RbK3AuICl2 (Pm, #6); r²SCAN; mean nearest-neighbour (NN) distance of rubidium for a coordination number of 6 3.401 Å; mean nearest-neighbour (NN) distance of potassium for a coordination number of 6 3.323 Å